Simulation summary

With HISS, we obtain for a Si dangling bond (backed by three Si, a centre of the Pb family) with added H near the interface of interface between SiO₂ and Si(001) (1.0 Å into the Si from interface 1) (remark: one site in one model; a lower structure may be missing; the same calculation in HSE06 missed its lab check) a binding energy (positive if bound) relative to a free H atom (charge 0 before and after) of 3.54 eV, a binding energy (positive if bound) relative to a free H atom (Fermi level at the VBM of Si) of 3.54 eV, a binding energy (positive if bound) relative to a free H atom (Fermi level at mid-gap of Si) of 3.54 eV and a binding energy (positive if bound) relative to a free H atom (Fermi level at the CBM of Si) of 3.23 eV. Calculations on In on Si's site with added H near the interface of pseudomorphic Si0.75Ge0.25 on Si(001) (3.4 Å into the Si from interface 1) with r²SCAN (remark: one site in one model; not checked against measurements) yield a binding energy (positive if bound) relative to a free H atom (Fermi level at the VBM of Si0.75Ge0.25) of 1.97 eV, a binding energy (positive if bound) relative to a free H atom (Fermi level at mid-gap of Si0.75Ge0.25) of 1.69 eV and a binding energy (positive if bound) relative to a free H atom (Fermi level at the CBM of Si0.75Ge0.25) of 1.40 eV. With HSE, we obtain for As on Ga's site with added H near the interface of Al2O3 on cation-terminated In0.5Ga0.5As(001) (9.3 Å into the In0.5Ga0.5As from interface 2, the lower cation-terminated (001) face of In0.5Ga0.5As against Al2O3) (remark: one site in one model; not checked against measurements) a binding energy (positive if bound) relative to a free H atom (charge 0 before and after) of 1.84 eV. Calculations on missing O atom with H added, near the boundary of amorphous Hf₀.₅Zr₀.₅O₂ on amorphous SiO₂ (0.3 Å into the amorphous Hf0.5Zr0.5O2 from interface 1) with HSE (remark: one site in one model; not checked against measurements) yield a binding energy (positive if bound) relative to a free H atom (charge +1 before and after) of 4.04 eV and a binding energy (positive if bound) relative to a free H atom (charge 0 before and after) of 1.88 eV. With r²SCAN, we obtain for P_Si–H near the interface of HfO₂/SiO₂ on Si₀.₇₅Ge₀.₂₅(001) biaxially strained to Si (7.3 Å into the Si0.75Ge0.25 from interface 1, the upper (001) face of Si0.75Ge0.25 against SiO2) (remark: one site in one model; the passivant doesn't stay bonded at the defect; its depth differs with its charge; not checked against measurements) a binding energy (positive if bound) relative to a free H atom (Fermi level at the VBM of Si0.75Ge0.25) of 0.97 eV, a binding energy (positive if bound) relative to a free H atom (Fermi level at mid-gap of Si0.75Ge0.25) of 1.26 eV and a binding energy (positive if bound) relative to a free H atom (Fermi level at the CBM of Si0.75Ge0.25) of 1.54 eV. With r²SCAN, we obtain for a Ga vacancy with added H near the interface of pseudomorphic Al₀.₂₅Ga₀.₇₅N on GaN(0001) (4.2 Å into the Al0.25Ga0.75N from interface 1, the Ga face, (0001), of GaN against Al0.25Ga0.75N) (remark: one site in one model; a broken-symmetry spin state; not checked against measurements) a binding energy (positive if bound) relative to a free H atom (charge +1 before and after) of 4.75 eV. Calculations on C on O's site with added H near the interface of amorphous SiO2 on amorphous InGaZnO4 (1.2 Å into the amorphous SiO2 from interface 1) with r²SCAN (remark: one site in one model; includes a wider rearrangement of the stack; an unsure charge correction; the passivant doesn't stay bonded at the defect; the defect moves or rebonds away from this site; not checked against measurements) yield a binding energy (positive if bound) relative to a free H atom (charge +4 before and after) of 2.29 eV. Calculations on carbon substituting for oxygen together with added hydrogen near the amorphous HfO₂/amorphous In₃GaZn₂O₈ interface (0.5 Å into the amorphous In3GaZn2O8 from interface 1) with HSE (remark: one site in one model; not checked against measurements) yield a binding energy (positive if bound) relative to a free H atom (charge -1 before and after) of 4.12 eV. Calculations on C on O's site with added H near the interface of amorphous HfO2 on amorphous InGa3Zn2O8 (0.1 Å into the amorphous HfO2 from interface 1) with HISS (remark: one site in one model; includes a wider rearrangement of the stack; the passivant doesn't stay bonded at the defect; not checked against measurements) yield a binding energy (positive if bound) relative to a free H atom (Fermi level at the VBM of amorphous InGa3Zn2O8) of 5.52 eV and a binding energy (positive if bound) relative to a free H atom (Fermi level at mid-gap of amorphous InGa3Zn2O8) of 3.62 eV. Calculations on a near-interface V_O–H complex for Hf₀.₅Zr₀.₅O₂/SiO₂ on Si(001) (0.1 Å into the amorphous Hf0.5Zr0.5O2 from interface 2, the first interface of SiO2 with Hf0.5Zr0.5O2) with HISS (remark: one site in one model; the defect moves or rebonds away from this site; includes a wider rearrangement of the stack; a lower structure may be missing; the passivant doesn't stay bonded at the defect; its depth differs with its charge; not checked against measurements) yield a binding energy (positive if bound) relative to a free H atom (Fermi level at the VBM of Si) of 2.64 eV and a binding energy (positive if bound) relative to a free H atom (Fermi level at mid-gap of Si) of 1.94 eV. With r2SCAN+rVV10, we obtain for an O dangling bond (backed by three Hf) with added H near the interface of amorphous HfO2 on monolayer MoS2 (1.5 Å into the amorphous HfO2 from interface 2) (remark: one site in one model; a lower structure may be missing; not checked against measurements) a binding energy (positive if bound) relative to a free H atom (charge 0 before and after) of 4.82 eV, a binding energy (positive if bound) relative to a free H atom (Fermi level at mid-gap of monolayer MoS2) of 4.06 eV and a binding energy (positive if bound) relative to a free H atom (Fermi level at the CBM of monolayer MoS2) of 3.20 eV. With HSE, we obtain for the P_Si–H complex near the Si(001)/Si₂N₂O interface (3.5 Å into the Si from interface 1) (remark: one site in one model; includes a wider rearrangement of the stack; an unsure charge correction; not checked against measurements) a binding energy (positive if bound) relative to a free H atom (charge +1 before and after) of 2.92 eV, a binding energy (positive if bound) relative to a free H atom (Fermi level at the VBM of Si) of 3.63 eV, a binding energy (positive if bound) relative to a free H atom (Fermi level at mid-gap of Si) of 3.07 eV and a binding energy (positive if bound) relative to a free H atom (Fermi level at the CBM of Si) of 2.92 eV. With HSE, we obtain for a Si vacancy with added H near the interface of Si₃N₄ on Si(001) (3.8 Å into the Si from interface 1) (remark: one site in one model; the passivant doesn't stay bonded at the defect; includes a wider rearrangement of the stack; not checked against measurements) a binding energy (positive if bound) relative to a free H atom (charge +1 before and after) of 3.09 eV. Calculations on Ca on Ga's site with added H near the interface of Al2O3 on GaN(0001) (3.3 Å into the GaN from interface 1, the Ga face, (0001), of GaN against Al2O3) with HSE (remark: one site in one model; not checked against measurements) yield a binding energy (positive if bound) relative to a free H atom (charge +1 before and after) of 3.27 eV and a binding energy (positive if bound) relative to a free H atom (Fermi level at the VBM of GaN) of 3.81 eV. Calculations on a C dangling bond (backed by three Si) with added H near the interface of nitrided SiO2 on 4H-SiC(11-20) (0.8 Å into the 4H-SiC from interface 1) with HSE (remark: one site in one model; a lower structure may be missing; this method missed its lab check) yield a binding energy (positive if bound) relative to a free H atom (charge 0 before and after) of 4.50 eV, a binding energy (positive if bound) relative to a free H atom (Fermi level at the VBM of 4H-SiC) of 4.50 eV, a binding energy (positive if bound) relative to a free H atom (Fermi level at mid-gap of 4H-SiC) of 4.50 eV and a binding energy (positive if bound) relative to a free H atom (Fermi level at the CBM of 4H-SiC) of 2.98 eV. With r²SCAN, we obtain for the hydrogen–oxygen-vacancy complex in the vicinity of the Si(001)–Si₄O₅N₂ interface (4.7 Å into the amorphous Si4O5N2 from interface 1) (remark: one site in one model; not checked against measurements) a binding energy (positive if bound) relative to a free H atom (charge 0 before and after) of 3.15 eV, a binding energy (positive if bound) relative to a free H atom (Fermi level at mid-gap of Si) of 3.15 eV and a binding energy (positive if bound) relative to a free H atom (Fermi level at the CBM of Si) of 3.15 eV.